Computed values

mBEEF predicts that a neutral Mg vacancy in MgSc2Zn (P4mm) (32-atom cell) has a density of states within about 0.4 eV of the Fermi energy of 0.987 states/eV per atom.